First-principles data

Crystal & Symmetry & System & Method & Result \\
\hline
orthorhombic Cu$_3$TaS$_2$Te$_2$ & Cmm2, no. 35 & 2 GPa & r2SCAN meta-GGA & first-shell S bond distance (max.) 2.338 angstrom; volume change -4.536 % \\
chalcostibite copper antimony disulfide & Pnma, no. 62 & under uniaxial strain of +1.2% in the [100] direction & HSE06 hybrid DFT & first-shell S bond distance (max.) 2.429 angstrom; average lateral strain -0.215 % \\
Sc3Se2S2 & C2/m & +1% biaxial strain in the (001) plane & r2SCAN meta-GGA & first-shell S bond distance (max.) 2.639 angstrom; strain along the (001) plane normal -0.485 % \\
monoclinic ordered CuGaSe$_{1.5}$S$_{0.5}$ & C2, no. 5 & 1 GPa & HSE06 hybrid DFT & first-shell S bond distance (max.) 2.309 angstrom; volume change -1.403 % \\